According to DFT (r2SCAN), cubic Sc3Al5O12 [Ia-3d] has an energy separation ΔE to the next valence band of 0.00 eV.

At the DFT (r2SCAN) level, orthorhombic CaAu8Sn2 [Immm] shows a ρλ product along the least favorable axis of 19.3 ×10⁻¹⁶ Ω m².

According to DFT (r2SCAN), tetragonal CaRhAs2 [P4/nmm] has an average net Bader charge per Ca atom of 1.41 e, an average net Bader charge per Rh atom of -0.32 e and an average net Bader charge per As atom of -0.54 e.

At the r²SCAN+U level, Nd2ScCrO6 [P21/c] shows a V_zz at the Sc nucleus of -0.44 ×10²¹ V/m², an asymmetry parameter of the electric field gradient at Sc of 0.76, a Sc NQCC (absolute value) of 2.35 MHz, a highest Sc NQR frequency of 0.473 MHz, a V_zz at the Cr nucleus of 0.66 ×10²¹ V/m² and an asymmetry parameter of the electric field gradient at Cr of 0.42.

According to DFT (r2SCAN), tetragonal Sc5SnS4 [I4/m] has a nearest-neighbour bond length d(Sc–S) of 2.59 Å and a nearest-neighbour bond length d(Sc–Sn) of 2.69 Å.

According to hybrid DFT (HSE06), triclinic NiV3S6 [P-1] has an effective mass of electrons of 1.00 mₑ.

At the r²SCAN+rVV10 level, RbTlCuBr4 [P-1] shows an effective electron mass at 2° to the a direction of 1.1 mₑ, a m_e* at 4° from the (010) plane normal of 11 mₑ and an electron effective mass at 6° from the c axis of 14 mₑ.

At the r²SCAN+rVV10 shifted to the HSE06 gap level, SrBr2·6H2O [P321] shows an ordinary-ray index of refraction at a wavelength of 589 nm of 1.63 and an index of refraction along c at a wavelength of 589 nm of 1.58. Measurements on it find a refractive index of 1.557 (single crystal, at 589 nm, in the basal plane) and a refractive index of 1.535 (single crystal, at 589 nm, along c).

At the DFT (r2SCAN) level, CaScAu2Si2 [P-6m2] shows an Im ε_inter at ħω = 3 eV of 20 and an Im ε_inter at ħω = 5 eV of 7.9.

According to DFT (r2SCAN), orthorhombic Ba6Bi6O17 [Immm] has an average atomic basin volume of barium from Bader analysis of 25.0 Å^3, an average atomic basin volume of bismuth from Bader analysis of 16.2 Å^3 and an average atomic basin volume of oxygen from Bader analysis of 15.0 Å^3.

According to r²SCAN+rVV10, monoclinic SnSe5 [C2/m] has a V_zz at the Sn nucleus of -0.50 ×10²¹ V/m² and an asymmetry parameter of the electric field gradient at Sn of 0.62.

At the DFT (r2SCAN) level, tetragonal La2Ni3GaSi4 [P-4m2] shows an elastic stiffness C11 of 213 GPa, an elastic stiffness C12 of 61.7 GPa, an elastic stiffness C13 of 93.5 GPa, an elastic stiffness C33 of 188 GPa, an elastic stiffness C44 of 86.7 GPa and an elastic stiffness C66 of 56.0 GPa.

At the DFT (r2SCAN) level, tetragonal Cu9GaAl2 [P4/mmm] (remark: metallic, and in good metals electrons carry most of the heat) shows a B/G of 3.31, a longitudinal wave speed c_L of 5.15 km/s, a S-wave velocity V_S of 2.39 km/s, a mean acoustic wave velocity of 2.69 km/s, a Debye characteristic temperature of 349 K and a minimum lattice thermal conductivity of 1.0 W/mK.

At the r²SCAN+rVV10 level, monoclinic La4GaTe3 [P2/c] shows an electronic density of states at the Fermi level N(E_F) of 0.38 per eV per atom.

According to DFT (r2SCAN), AgCuScF6 [C2/c] has a total magnetic moment per atom of 0.00 μ_B/atom.

According to DFT (r2SCAN), cubic YGa [Pm-3m] has an average atomic basin volume of yttrium from Bader analysis of 17.3 Å^3 and an average atomic basin volume of gallium from Bader analysis of 28.1 Å^3.

At the DFT (r2SCAN) level, orthorhombic MgCr2B6 [Immm] shows an average atomic basin volume of magnesium from Bader analysis of 5.9 Å^3, an average atomic basin volume of chromium from Bader analysis of 9.0 Å^3 and an average atomic basin volume of boron from Bader analysis of 9.4 Å^3.

At the hybrid DFT (HSE06) level, monoclinic SrTiGeO5 [P2_1/c] shows a calculated energy gap of 4.58 eV.

According to DFT (r2SCAN), tetragonal Ba2CoSbO6 [I4/mmm] has a Curie–Weiss θ of -287 K.

At the DFT (r2SCAN) level, MnAu7 [Fm-3m] shows an unsigned on-site spin magnetic moment (Mn, w/ SOC) of 4.42 μB.

At the DFT (r2SCAN) level, orthorhombic CaSbO2At [Cmcm] shows a ΔE_hull of 0.0 meV per atom, a crystallographic density D_x of 6.25 g/cm3 and a ΔH_f (incl. SOC) of -1.882 eV/atom.

At the DFT (r2SCAN) level, orthorhombic TaAlGe [Fdd2] shows an electronic density of states at the Fermi level N(E_F) of 0.28 per eV per atom.

According to DFT (r2SCAN), rhombohedral CaAg2Zn9 [R-3m] has an absorption cross section per particle volume (C_abs/V) for a small sphere immersed in water, 400 to 700 nm of 10 μm²/μm³ and an absorption cross section per particle volume (C_abs/V) for a small sphere immersed in water, 700 to 1350 nm of 3.2 μm²/μm³.

According to DFT (r2SCAN), YCdIn [P63mc] has a R at λ = 450 nm of 47 %, a R at λ = 550 nm of 50 %, a R at λ = 633 nm of 55 % and a R at λ = 650 nm of 57 %.